We ran r2SCAN+rVV10 on CsScTe₂ (space group R3̄m) and found that its weighted surface energy of the Wulff shape is 0.33 J/m2, its flatness of the equilibrium crystal shape is 1, its Wulff shape elongation is 1.16 and its formation energy of a 5 nm nanoparticle is -1.378 eV/atom.